First-principles data

Task: estimate the RPBE result for the (001) surface plane of Co2 Ge2 Nd1 [I4/mmm] (remark: on the Nd side of (001), next to Ge and Nd).
Answer: DFT-RPBE energy of side-by-side CO₂ dissociation products -0.97 eV